Computed values

According to DD-r²SCAN, the Hf_Si-V_O associate in alpha-quartz SiO2 (overall spin moment 0 μB when the defect charge is +2, 1 μB when it is +1, metastable arrangement when it is +2) (remark: one charge is never the lowest (negative U)) has a mass-weighted displacement ΔQ between the charge states (+2/+1) of 10.37 amu^½ Å and a largest displacement of an atom between the charge states (+2/+1) of 1.20 Å.
At the PBEsol on r²SCAN geometries level, slip by 1/2[1-10] on the (111) plane in GaSb in F-43m, cubic (shuffle-set slip, in-plane biaxial strain of −2% (negative = compressive)) (remark: not checked against measurements) shows a unstable stacking fault energy (relaxed only along the normal) of 802 mJ/m².
According to DFT-PBEsol, aluminum and tantalum co-doped Hf0.5Zr0.5O2, antipolar orthorhombic phase (Pbca), at 6.25% and 6.25% of cation sites, respectively (σ = 0, single SQS configuration, Hf14Zr14Al2Ta2O64) (remark: not checked against measurements) has a theoretical band gap (counting any defect levels) of 3.64 eV.
According to PBEsol on r²SCAN geometries, substitutional Ir on the W site in amorphous WSi2 (arithmetic mean over sites) (remark: not checked against measurements; a learned potential made the glass) has a substitution energy (against bulk Ir and bulk W) of -0.59 eV.
At the DFT-HSE06 level, an O vacancy (charge +1; the missing O was bonded to 3 Ga and 1 Zn; nearest metals Ga at 1.6 Å, Ga at 1.9 Å, Zn at 2.6 Å, Ga at 2.8 Å and Ga at 3.6 Å) in amorphous gallium zinc oxide with an atomic Ga:Zn ratio of 5:1 (remark: not checked against measurements; a learned potential made the glass) shows an energy relative to the mean of the two neighbouring charge states (positive if this form is never stable) of 0.96 eV.
According to transition-state theory on optB88-vdW//r²SCAN+rVV10, the reaction [C6H4N3]* + Ru(EtCp)2 → EtCp* + [C6H4N3]Ru(EtCp) (Ru(EtCp)2 = bis(ethylcyclopentadienyl)ruthenium) at a full inhibitor layer of benzotriazole (bound by benzotriazole + NH2* → C6H4N3* + NH3; 3.4 per nm²), less one molecule per cell, on amorphous Si3N4 with 4.3 NH2 and 4.3 NH per nm² (1.16 nm² cell, gas at 10 Pa) (remark: not checked against measurements; from a constrained structure, not a true saddle; its edge-sharing tetrahedra may be unusually reactive; one patch of a glass that a learned potential made; the slab has a lower form; with estimated vibrations) has a log10 of the rate constant of the reaction from the adsorbed state in s⁻¹ (250 °C) of -38.1.
According to PBE0-D4//rev-vdW-DF2, solid Zr(acac)3(OiPr) (molecular crystal, space group Pna21, 4 formula units per primitive cell) (remark: the same calculation in rev-vdW-DF2 missed its lab check on differences between like compounds) has a static sublimation energy (no vibrations) of 129.3 kJ/mol, a sublimation enthalpy at 298 K (estimated as the static energy minus 2RT) of 124.3 kJ/mol and a D4 dispersion part of the static sublimation energy of 148.8 kJ/mol.
At the DFT-HSE06 level, substitutional F on the O site in amorphous Ga-Zn-O (Ga:Zn = 1:5) (O site, original bond lengths 1.80 Å (Ga), 1.89 Å (Zn), 1.98 Å (Zn), Fermi energy at the CBM, relative to ½F2 and ½O2) (remark: a learned potential made the glass; not checked against measurements; one site in one model) shows a formation energy (charge +1) of -0.57 eV.
According to harmonic transition-state theory on optB88-vdW//rev-vdW-DF2, the reaction CHNH* → CH* + NH* on Si-terminated ZrSi2(021) (axes c < a < b) (remark: the same calculation in rev-vdW-DF2 missed its lab check on barriers) has a log10 of the forward rate constant in s⁻¹ (200 °C) of 5.2, a log10 of the forward rate constant in s⁻¹ (300 °C) of 6.6, a log10 of the forward rate constant in s⁻¹ (400 °C) of 7.5 and a log10 of the backward rate constant in s⁻¹ (300 °C, per site at unit coverages) of -5.0.
At the r²SCAN-D4/SMD//B3LYP-D4 with no outer waters and a literature proton hydration energy level, the aqueous equilibrium [CrO2(OH)2] ⇌ [CrO3(OH)]⁻ + H⁺ (remark: the same calculation in ωB97M-V/SMD missed its lab check; the method's mean absolute error on like measurements is 4.0 log units) shows a pKa at 25 °C of -3.7.
At the vdW-DF2 level, N2 adsorbed on bare Cu(111) (coverage 1.14 per nm², intact) (remark: the same calculation in r2SCAN+rVV10 missed its lab check) shows an adsorption energy (negative if bound) of -0.09 eV.
According to DFT-r2SCAN, an O atom (bonded to 1 In and 3 Zn; 2.88 Å from the defect) at interstitial H (charge -1; as H on metal; nearest metals Zn at 1.6 Å, Zn at 1.7 Å, In at 3.3 Å, Zn at 3.4 Å and Zn at 3.4 Å) in a-InGaZnO4 at a low density of 5.24 g/cm³ (remark: such values missed their lab check; a learned potential made the glass; usually not the lowest form at this charge) has a quadrupole coupling C_Q of ¹⁷O of 3.17 MHz and a field-gradient asymmetry η of 0.71.
At the LAK on r²SCAN geometries level, an O atom (bonded to 3 Ga at 1.86 to 1.90 Å) in amorphous oxide with a metal composition of In:Ga:Zn = 1:4:1 (non-defective cell, melt-quench realization 1) (remark: such values missed their lab check; a learned potential made the glass) shows a quadrupole coupling C_Q of ¹⁷O of 4.95 MHz.
At the PBEsol + Boltzmann transport with a constant relaxation time level, D019 Ni3Sn (DFT-r2SCAN optimised crystal structure) (remark: the same calculation in r2SCAN missed its lab check on Hall coefficients for a constant mean free path; the mean Hall coefficient's sign depends on the scattering that is assumed; so anisotropic that a polycrystal's value can lie far from the mean) shows an ordinary weak-field Hall coefficient at 295 K (negative if electron-like) (field along a) of -0.017 ×10⁻¹⁰ m³/C, an ordinary weak-field Hall coefficient at 295 K (negative if electron-like) (field along c) of -1.61 ×10⁻¹⁰ m³/C and an ordinary weak-field Hall coefficient at 295 K (negative if electron-like) (averaged over directions) of -0.549 ×10⁻¹⁰ m³/C.
According to HSE06 on r²SCAN+rVV10 geometries, Hf0.5Zr0.5O2:(Sc,Ta) in the polar Pca2₁ phase, on 12.5% and 12.5% of cation sites respectively (stress-free, one SQS (Hf12Zr12Sc4Ta4O64), homogeneous switching, polar layers become spacers and spacers become polar) (remark: another path to the same state is lower) has a theoretical band gap (at the transition state) of 5.64 eV.
According to rev-vdW-DF2//r²SCAN+rVV10, a full inhibitor layer of butanethiol (bound by BuSH + OH* → C4H9S* + H2O) on amorphous HfO2 with 6.7 OH per nm² (1.19 nm² cell, 3.3 molecules per nm²) (remark: r2SCAN+rVV10 missed its lab check on layers' densities and losses; one patch of a glass that a learned potential made) has a mean reaction energy per molecule of -0.11 eV and a reaction energy of putting back the most weakly held molecule of -0.12 eV.
According to r²SCAN-D4//ωB97X-D3(BJ), the gas-phase dissociative ionization e⁻ + AlH3(OMe2) → AlH3 + Me2O⁺ + 2 e⁻ (remark: not checked against measurements) has a thermochemical threshold energy at 0 K of 10.46 eV.
At the ωB97M-V//ωB97X-D3(BJ) level, the gas-phase ion-pair formation e⁻ + Ge(SMe)4 → Ge(SMe)3⁺ + SMe⁻ + e⁻ (remark: not checked against measurements) shows a thermochemical threshold energy at 0 K of 7.57 eV.
According to TASK on r²SCAN+rVV10 geometries, a capacitor stack at 0 V (film: wurtzite AlN (0001), both electrodes: Ti-terminated TiB2 (0001)) (8-cation-plane slab, TiB2 in the AlB2 structure epitaxially strained to the slab, atomically abrupt contacts, no domain walls) (remark: not checked against measurements) has an out-of-plane electric field in the film (negative if it opposes the polarization) of 11.8 MV/cm.
According to ωB97M-V//r²SCAN+rVV10, the reaction In* + 3 F* + 2 NH3(g) → In vacancy + InF3(NH3)2(g) at a top In atom (originally bonded to 3 O and 3 F) on fluorinated bixbyite In2O3(111), with 3.4 F per nm² (1.78 nm² cell) (remark: not checked against measurements) has an overall reaction energy per atom removed of 4.02 eV.
According to r²SCAN+rVV10, the reaction H* + H* → H2(g) (recombinative desorption) at the two atoms of one dimer (Ge-H and Sn-H) on otherwise clean Ge(001)-2×1 (2.56 nm² cell) (remark: this method missed its lab check on barriers; the surface rearranged as it relaxed) has an activation barrier of 1.55 eV and a reverse barrier (from the adsorbed products) of 0.76 eV.
According to transition-state theory with Eckart tunneling on ωB97M-V//ωB97X-D3(BJ), the gas-phase abstraction Rh(Me-amd)(CO)2 + H → Rh(CH3NC(CH2)NCH3)(CO)2 + H2 (Me-amd: N,N'-dimethylacetamidinate) (remark: not checked against measurements) has a log10 of the rate constant in cm³ molecule⁻¹ s⁻¹ (100 °C, high-pressure limit) of -15.8, a log10 of the rate constant in cm³ molecule⁻¹ s⁻¹ (200 °C, high-pressure limit) of -14.9, a log10 of the rate constant in cm³ molecule⁻¹ s⁻¹ (300 °C, high-pressure limit) of -14.3 and a log10 of the rate constant in cm³ molecule⁻¹ s⁻¹ (400 °C, high-pressure limit) of -13.8.
At the transition-state theory on HSE06-D3(BJ)//r²SCAN+rVV10 level, the reaction [C4H10O3P]H* + Hf(NMe2)4 → [C4H10O3P]Hf(NMe2)3* + HNMe2 (Hf(NMe2)4 = tetrakis(dimethylamido)hafnium) at a full inhibitor layer of butylphosphonic acid (bound by BuPO3H2 + OH* → PC4H10O3* + H2O; 4.5 per nm²) on hydroxylated monoclinic ZrO2(-111) facet bearing 4.5 bridging OH groups per square nanometer (at a gas pressure of 10 Pa, in a 1.33 nm² simulation cell) (remark: not checked against measurements; a product has no bond to the surface, and might desorb; an unconfirmed saddle; other bonds change too; the reference layer relaxed to a lower form; with estimated vibrations) shows a log10 of the reverse rate constant in s⁻¹ (250 °C) of 1.2.
According to harmonic transition-state theory on RPBE//rev-vdW-DF2, the MoO2Br2 + SiCl3 → MoO2Br + SiBrCl3 reaction with all species adsorbed on Si-terminated Mo3Si(110) has a log10 of the forward rate constant in s⁻¹ (200 °C, per site at unit coverages) of 5.5, a log10 of the forward rate constant in s⁻¹ (300 °C, per site at unit coverages) of 7.0 and a log10 of the forward rate constant in s⁻¹ (400 °C, per site at unit coverages) of 8.1.
At the RPBE//rev-vdW-DF2 level, an adlayer of EtCp on Ni/Si-terminated NiSi(111) (1.54 nm² cell) (remark: not checked against measurements) shows a mean formation energy per adsorbate (0.6 per nm², against CH4(g) and H2(g)) of 7.40 eV, a mean formation energy per adsorbate (1.3 per nm², against CH4(g) and H2(g)) of 7.46 eV, a mean formation energy per adsorbate (1.9 per nm², against CH4(g) and H2(g)) of 7.49 eV, a mean formation energy per adsorbate (2.6 per nm², against CH4(g) and H2(g)) of 7.53 eV and a mean formation energy per adsorbate (3.2 per nm², against CH4(g) and H2(g)) of 8.08 eV.
According to DD-RSH-CAM, Mo on Al's site in Al7BN8 in Cm (an ordered alloy, on the 4b site with 4 N neighbours at a mean 1.90 Å) (remark: a further charge may be stable) has a highest stable charge of 3 e.
According to ωB97X-D3(BJ), the transition state of the gas-phase protolysis BCl3 + CH3OH → BCl2OCH3 + HCl (singlet path) has a magnitude of the imaginary frequency of 1060 cm-1 and a total Hirshfeld charge on the first reactant's atoms of -0.20 e.
At the B3LYP-D4/C-PCM with no outer waters level, the triply charged cation [Ru(C3H3NS)(H2O)5]³⁺ in water (octahedral, doublet, ligand bound by 1 ring N; ligand, in any protonation state: thiazole) shows a highest harmonic wavenumber of 3782 cm-1.
At the r²SCAN-D4//ωB97X-D3(BJ) level, the gas-phase dissociative ionization e⁻ + TiCpBr3 → TiBr3 + Cp⁺ + 2 e⁻ (remark: not checked against measurements) shows a thermochemical threshold energy at 0 K of 11.42 eV.
According to rev-vdW-DF2, the reaction 1/2 [RuF5]2(g) + 5/2 H2(g) → Ru(s) + 5 HF(g) (remark: this method missed its lab check, putting depositions too far uphill) has an electronic reaction energy of -3.47 eV, a reaction free energy with each gas at 1 bar (200 °C) of -4.71 eV, a reaction free energy with each gas at 1 bar (300 °C) of -5.02 eV and a reaction free energy with each gas at 1 bar (400 °C) of -5.33 eV.
At the CCSD(T)//ωB97X-D3(BJ) level, F atom elimination from HfF(OH)2 upon gas-phase electron capture to leave the Hf(OH)2⁻ anion (remark: not checked against measurements) shows a thermochemical threshold energy at 0 K of 6.41 eV.
According to r²SCAN+rVV10 with PBEsol's Born charges and ε∞, anatase TiO2 with 1 Gd for Ti and 1 F for O in 8 formula units (lowest arrangement found, stress-free, space group Cm, the ideal anatase cell's axes a ≤ b, single domain at 0 K and fixed strain) (remark: this method missed its lab check; a very soft mode makes the permittivity uncertain along one axis; functionals disagree over twofold along one direction; the cell is polar, so this may be a frozen ferroelectric's response) has a mean static permittivity of 79.6, a static permittivity along a of 38.3, a static permittivity along b of 176 and a static permittivity along c of 24.1.